ωB97X-D3(BJ) gives gaseous WFCl (name: chlorofluorotungsten) (remark: a ground state's spin is unsure) a Hirshfeld charge on the W atom of 0.29 e, a Hirshfeld charge on the F atom of -0.18 e, a Hirshfeld charge on the Cl atom of -0.10 e, a Hirshfeld spin population on the W atom of 2.02, a Hirshfeld spin population on the F atom of -0.01 and a Hirshfeld spin population on the Cl atom of -0.01.
ωB97X-D3(BJ) predicts that gaseous WPhCl5⁻ (doublet, anion of: pentachloro(phenyl)tungsten) has a Hirshfeld charge on the W atom of 0.48 e, a Hirshfeld charge on the phenyl ligand of -0.40 e, a least positive Hirshfeld charge on one Cl atom of -0.31 e, a most positive Hirshfeld charge on one Cl atom of -0.15 e, a Hirshfeld spin population on the W atom of 0.78 and a Hirshfeld spin population on the phenyl ligand of 0.04.
ωB97X-D3(BJ) gives gaseous WCl5(OH)⁻ (doublet, anion of: pentachloro(hydroxo)tungsten) a Hirshfeld charge on the W atom of 0.48 e, a least positive Hirshfeld charge on one Cl atom of -0.33 e, a most positive Hirshfeld charge on one Cl atom of -0.22 e, a Hirshfeld charge on the hydroxo ligand of -0.11 e, a Hirshfeld spin population on the W atom of 0.78 and a lowest Hirshfeld spin population on one Cl atom of 0.00.
ωB97X-D3(BJ) gives gaseous WO2H(OiPr) (name: hydrido(isopropoxo)dioxotungsten) a Hirshfeld charge on the W atom of 0.79 e, a Hirshfeld charge on each lone O on the central W of -0.35 e, a Hirshfeld charge on the lone H on the central W of -0.08 e and a Hirshfeld charge on the isopropoxo ligand of -0.02 e.
ωB97X-D3(BJ) predicts that gaseous WO2I⁺ (singlet, cation of: iododioxotungsten) has a Hirshfeld charge on the W atom of 1.11 e, a Hirshfeld charge on each O atom of -0.19 e and a Hirshfeld charge on the I atom of 0.26 e.
ωB97X-D3(BJ) gives gaseous WCl5(NEtMe)⁺ (doublet, cation of: pentachloro(ethylmethylamido)tungsten) (remark: the ion is at best metastable) a Hirshfeld charge on the W atom of 0.61 e, a least positive Hirshfeld charge on one Cl atom of -0.01 e, a most positive Hirshfeld charge on one Cl atom of 0.06 e, a Hirshfeld charge on the ethylmethylamido ligand of 0.37 e, a Hirshfeld spin population on the W atom of -0.01 and a lowest Hirshfeld spin population on one Cl atom of -0.01.
ωB97X-D3(BJ) gives gaseous WCl2Br2⁻ (quartet, anion of: dibromodichlorotungsten) a Hirshfeld charge on the W atom of 0.22 e, a Hirshfeld charge on each Cl atom of -0.30 e, a Hirshfeld charge on each Br atom of -0.31 e, a Hirshfeld spin population on the W atom of 2.44, a Hirshfeld spin population on each Cl atom of 0.14 and a Hirshfeld spin population on each Br atom of 0.14.
ωB97X-D3(BJ) gives gaseous W(tBu)Cl5⁻ (doublet, anion of: (tert-butyl)pentachlorotungsten) a Hirshfeld charge on the W atom of 0.48 e, a Hirshfeld charge on the tert-butyl ligand of -0.32 e, a least positive Hirshfeld charge on one Cl atom of -0.30 e, a most positive Hirshfeld charge on one Cl atom of -0.21 e, a Hirshfeld spin population on the W atom of 0.79 and a Hirshfeld spin population on the tert-butyl ligand of 0.00.
ωB97X-D3(BJ) gives gaseous WOBr2 (name: dibromooxotungsten) (remark: a ground state's spin is unsure) a Hirshfeld charge on the W atom of 0.55 e, a Hirshfeld charge on the O atom of -0.28 e, a Hirshfeld charge on each Br atom of -0.13 e, a Hirshfeld spin population on the W atom of 1.84, a Hirshfeld spin population on the O atom of -0.04 and a Hirshfeld spin population on each Br atom of 0.10.
ωB97X-D3(BJ) predicts that gaseous W(NtBu)(NMe2)2⁻ (doublet, anion of: (tert-butylimido)bis(dimethylamido)tungsten) has a Hirshfeld charge on the W atom of 0.19 e, a Hirshfeld charge on the tert-butylimido ligand of -0.51 e, a Hirshfeld charge on each dimethylamido ligand of -0.34 e, a Hirshfeld spin population on the W atom of 0.91, a Hirshfeld spin population on the tert-butylimido ligand of -0.02 and a Hirshfeld spin population on each dimethylamido ligand of 0.06.
ωB97X-D3(BJ) gives gaseous WCl5(OH) (name: pentachloro(hydroxo)tungsten) a Hirshfeld charge on the W atom of 0.63 e, a least positive Hirshfeld charge on one Cl atom of -0.17 e, a most positive Hirshfeld charge on one Cl atom of -0.09 e and a Hirshfeld charge on the hydroxo ligand of -0.03 e.
ωB97X-D3(BJ) predicts that gaseous WHCl⁺ (quartet, cation of: chlorohydridotungsten) has a Hirshfeld charge on the W atom of 0.92 e, a Hirshfeld charge on the H atom of -0.03 e, a Hirshfeld charge on the Cl atom of 0.11 e, a Hirshfeld spin population on the W atom of 2.91, a Hirshfeld spin population on the H atom of 0.02 and a Hirshfeld spin population on the Cl atom of 0.07.
ωB97X-D3(BJ) predicts that gaseous W(CO)3⁻ (doublet, anion of: tricarbonyltungsten) has a Hirshfeld charge on the W atom of -0.15 e, a Hirshfeld charge on each carbonyl ligand of -0.28 e, a Hirshfeld spin population on the W atom of 0.94 and a Hirshfeld spin population on each carbonyl ligand of 0.02.
ωB97X-D3(BJ) gives gaseous WCl5(NCO)⁻ (doublet, anion of: pentachloro(isocyanato)tungsten) a Hirshfeld charge on the W atom of 0.50 e, a least positive Hirshfeld charge on one Cl atom of -0.25 e, a most positive Hirshfeld charge on one Cl atom of -0.20 e, a Hirshfeld charge on the isocyanato ligand of -0.29 e, a Hirshfeld spin population on the W atom of 0.77 and a lowest Hirshfeld spin population on one Cl atom of -0.01.
ωB97X-D3(BJ) gives gaseous W(C6H6)⁻ (doublet, anion of: (benzene)tungsten) (remark: a ground state's spin is unsure) a Hirshfeld charge on the W atom of -0.21 e, a Hirshfeld charge on the benzene ligand of -0.79 e, a Hirshfeld spin population on the W atom of 0.91 and a Hirshfeld spin population on the benzene ligand of 0.09.
ωB97X-D3(BJ) gives gaseous WOI⁻ (triplet, anion of: iodooxotungsten) (remark: a ground state's spin is unsure) a Hirshfeld charge on the W atom of -0.17 e, a Hirshfeld charge on the O atom of -0.43 e, a Hirshfeld charge on the I atom of -0.40 e, a Hirshfeld spin population on the W atom of 2.03, a Hirshfeld spin population on the O atom of -0.06 and a Hirshfeld spin population on the I atom of 0.03.
ωB97X-D3(BJ) gives gaseous W(CO)(NO) (name: carbonyl(nitrosyl)tungsten) a Hirshfeld charge on the W atom of 0.39 e, a Hirshfeld charge on the carbonyl ligand of -0.16 e, a Hirshfeld charge on the nitrosyl ligand of -0.23 e, a Hirshfeld spin population on the W atom of 1.23, a Hirshfeld spin population on the carbonyl ligand of -0.03 and a Hirshfeld spin population on the nitrosyl ligand of -0.20.
ωB97X-D3(BJ) predicts that gaseous WO2F2⁺ (doublet, cation of: difluorodioxotungsten) has a Hirshfeld charge on the W atom of 1.26 e, a least positive Hirshfeld charge on one O atom of -0.09 e, a most positive Hirshfeld charge on one O atom of -0.01 e, a Hirshfeld charge on each F atom of -0.08 e, a Hirshfeld spin population on the W atom of -0.11 and a lowest Hirshfeld spin population on one O atom of 0.32.
ωB97X-D3(BJ) predicts that gaseous WPhCl5 (name: pentachloro(phenyl)tungsten) has a Hirshfeld charge on the W atom of 0.58 e, a Hirshfeld charge on the phenyl ligand of -0.08 e, a least positive Hirshfeld charge on one Cl atom of -0.13 e and a most positive Hirshfeld charge on one Cl atom of -0.08 e.
ωB97X-D3(BJ) predicts that gaseous WO(NH2)2⁺ (doublet, cation of: diamidooxotungsten) has a Hirshfeld charge on the W atom of 0.96 e, a Hirshfeld charge on the O atom of -0.22 e, a Hirshfeld charge on each amido ligand of 0.13 e, a Hirshfeld spin population on the W atom of 1.03, a Hirshfeld spin population on the O atom of -0.01 and a Hirshfeld spin population on each amido ligand of -0.01.
ωB97X-D3(BJ) gives gaseous WCl2Br (name: bromodichlorotungsten) a Hirshfeld charge on the W atom of 0.39 e, a Hirshfeld charge on each Cl atom of -0.14 e, a Hirshfeld charge on the Br atom of -0.11 e, a Hirshfeld spin population on the W atom of 2.65, a Hirshfeld spin population on each Cl atom of 0.12 and a Hirshfeld spin population on the Br atom of 0.12.
ωB97X-D3(BJ) predicts that gaseous WCl6 (name: tungsten hexachloride) has a Hirshfeld charge on the W atom of 0.57 e and a Hirshfeld charge on each Cl atom of -0.10 e.
ωB97X-D3(BJ) gives gaseous WHF (name: fluorohydridotungsten) a Hirshfeld charge on the W atom of 0.38 e, a Hirshfeld charge on the H atom of -0.13 e, a Hirshfeld charge on the F atom of -0.25 e, a Hirshfeld spin population on the W atom of 3.86, a Hirshfeld spin population on the H atom of 0.04 and a Hirshfeld spin population on the F atom of 0.10.
ωB97X-D3(BJ) gives gaseous W(C2H4)(CO)4⁻ (doublet, anion of: tetracarbonyl(ethylene)tungsten) a Hirshfeld charge on the W atom of 0.02 e, a Hirshfeld charge on the ethylene ligand of -0.26 e, a least positive Hirshfeld charge on one carbonyl ligand of -0.23 e, a most positive Hirshfeld charge on one carbonyl ligand of -0.16 e, a Hirshfeld spin population on the W atom of 0.35 and a Hirshfeld spin population on the ethylene ligand of 0.17.